transition-state theory on rev-vdW-DF2//r2SCAN+rVV10 predicts that tetrakis(dimethylamido)hafnium adsorbed on a full inhibitor layer of 2,2,6,6-tetramethyl-3,5-heptanedione (enol) (bound by Hthd + OH* → C11H19O2* + H2O; 1.4 per nm²) on amorphous SiO2 surface with an OH density of 4.1 nm⁻² (1.45 nm² cell) (remark: not checked against measurements; one patch of a glass that a learned potential made; the reference layer relaxed to a lower form; the slab has a lower form; with estimated vibrations) has an Arrhenius activation energy of molecular desorption at 250 °C of 0.65 eV, a log10 k_des (k_des in s⁻¹) for desorption of the intact molecule at 150 °C of 11.3 and a log10 k_des (k_des in s⁻¹) for desorption of the intact molecule at 250 °C of 12.8.